First-principles data

formula & symmetry & functional & result \\
\hline
TiGeN2O & Cc & MACE-MPA-0 (machine-learned potential) & Voigt–Reuss–Hill shear modulus 32.41 GPa; polycrystalline Young's modulus (Hill) 82.23 GPa; maximum zone-centre phonon frequency ω$_{max}$ of the modelled cell 690.0 cm⁻¹; excess enthalpy over a mechanical mixture of Cmc21 Ge$_{2}$N$_{2}$O and Cmc21 Ti$_{2}$N$_{2}$O 48.95 meV per atom; isotropic Poisson ratio (VRH) 0.269; longitudinal sound speed in the polycrystalline material 5.456 km/s \\
MgAl2SnO6 & P-3m1 & rVV10 & Voigt–Reuss–Hill shear modulus 58.98 GPa; polycrystalline Young's modulus (Hill) 145.2 GPa; elastic modulus C$_{11}$ 282.8 GPa; elastic modulus C$_{12}$ 94.43 GPa; elastic modulus C$_{13}$ 47.79 GPa; elastic modulus C$_{33}$ 70.20 GPa \\
tetragonal AuSbO$_{4}$ & I$\bar{4}$ & PET-MAD-S 1.6 (machine-learned potential) & Voigt–Reuss–Hill shear modulus 15.42 GPa; polycrystalline Young's modulus (Hill) 41.56 GPa; elastic modulus C$_{11}$ 126.3 GPa; elastic modulus C$_{12}$ -22.86 GPa; elastic modulus C$_{13}$ 35.84 GPa; elastic modulus C$_{33}$ 59.70 GPa \\
monoclinic HgCd$_{3}$SSe$_{3}$ & Cm & DFT (PBEsol) & Voigt–Reuss–Hill shear modulus 15.59 GPa; polycrystalline Young's modulus (Hill) 42.67 GPa; maximum zone-centre phonon frequency ω$_{max}$ of the modelled cell 262.1 cm⁻¹; isotropic Poisson ratio (VRH) 0.368; longitudinal sound speed in the polycrystalline material 3.495 km/s; polycrystalline shear wave velocity 1.597 km/s \\
CoNiAg4 & P4/mmm & EAM (force field) & Voigt–Reuss–Hill shear modulus 42.74 GPa; polycrystalline Young's modulus (Hill) 114.7 GPa; elastic modulus C$_{11}$ 190.7 GPa; elastic modulus C$_{12}$ 67.68 GPa; elastic modulus C$_{13}$ 105.9 GPa; elastic modulus C$_{33}$ 149.6 GPa \\
BaMgAu2Al2 & P-3m1 & PET-MAD-S 1.6 (machine-learned potential) & Voigt–Reuss–Hill shear modulus 30.68 GPa; polycrystalline Young's modulus (Hill) 79.63 GPa; elastic modulus C$_{11}$ 132.3 GPa; elastic modulus C$_{12}$ 54.38 GPa; elastic modulus C$_{13}$ 31.11 GPa; elastic modulus C$_{33}$ 102.6 GPa \\
tetragonal CsLiZnSe$_{2}$ & I$\bar{4}$m2 & MACE-MPA-0+D3(BJ) (machine-learned potential) & Voigt–Reuss–Hill shear modulus 18.76 GPa; polycrystalline Young's modulus (Hill) 46.06 GPa; elastic modulus C$_{11}$ 60.67 GPa; elastic modulus C$_{12}$ 11.29 GPa; elastic modulus C$_{13}$ 17.68 GPa; elastic modulus C$_{33}$ 41.17 GPa \\
orthorhombic TiSi$_{3}$C$_{4}$ & Amm2 & PET-OMat-S (machine-learned potential) & Voigt–Reuss–Hill shear modulus 110.7 GPa; polycrystalline Young's modulus (Hill) 277.5 GPa; isotropic Poisson ratio (VRH) 0.253; longitudinal sound speed in the polycrystalline material 10.04 km/s; polycrystalline shear wave velocity 5.770 km/s; Θ$_{D}$ (elastic) 851.6 K \\
tetragonal SrMnRhP$_{2}$ & I$\bar{4}$m2 & PET-OMat-S (machine-learned potential) & Voigt–Reuss–Hill shear modulus 40.32 GPa; polycrystalline Young's modulus (Hill) 102.5 GPa; elastic modulus C$_{11}$ 159.5 GPa; elastic modulus C$_{12}$ 67.18 GPa; elastic modulus C$_{13}$ 49.95 GPa; elastic modulus C$_{33}$ 75.78 GPa \\
tetragonal Li$_{2}$CaSiSe$_{4}$ & I$\bar{4}$ & DFT (PBEsol) & Voigt–Reuss–Hill shear modulus 7.16 GPa; polycrystalline Young's modulus (Hill) 19.96 GPa; elastic modulus C$_{11}$ 39.26 GPa; elastic modulus C$_{12}$ 23.88 GPa; elastic modulus C$_{13}$ 28.86 GPa \\
trigonal Sn$_{3}$PtS$_{6}$Se$_{2}$ & P3m1 & PET-OMat-S+D3(BJ) (machine-learned potential) & Voigt–Reuss–Hill shear modulus 22.57 GPa; polycrystalline Young's modulus (Hill) 56.87 GPa; elastic modulus C$_{11}$ 127.7 GPa; elastic modulus C$_{12}$ 39.74 GPa; elastic modulus C$_{13}$ 17.36 GPa; elastic modulus C$_{33}$ 33.52 GPa \\
orthorhombic Ta$_{5}$NbN$_{10}$ & Amm2 & PET-OMat-S (machine-learned potential) & Voigt–Reuss–Hill shear modulus 97.43 GPa; polycrystalline Young's modulus (Hill) 256.2 GPa; maximum zone-centre phonon frequency ω$_{max}$ of the modelled cell 864.1 cm⁻¹; excess enthalpy over a mechanical mixture of Cmcm Ta$_{3}$N$_{5}$ and Cmcm Nb$_{3}$N$_{5}$ 2.340 meV per atom; isotropic Poisson ratio (VRH) 0.315; longitudinal sound speed in the polycrystalline material 6.315 km/s \\